DFT results

HSE06 on r2SCAN geometries run on amorphous InGaZnO4 of low density (4.75 g/cm³), O atom (bonded to 1 In, 1 Ga and 1 Zn; 3.75 Å from the defect) at an O vacancy holding one H (charge +1; as H on metal; the missing O was bonded to 1 In and 3 Zn; nearest metals Zn at 1.9 Å, In at 1.9 Å, Zn at 2.0 Å, Zn at 3.1 Å and Zn at 3.2 Å) (remark: such values missed their lab check; a learned potential made the glass) finished: ¹⁷O quadrupolar coupling constant C_Q = 4.51 MHz